{"formula": "SrPbAlNbO6", "sg": "F-43m", "xc": "PBEsol", "remark": "doubtful: the cell and its end members may not have kept one structure", "ΔE_mix vs. Fm-3m Sr2AlNbO6 and Fm-3m Pb2AlNbO6 [meV atom⁻¹]": -0.592}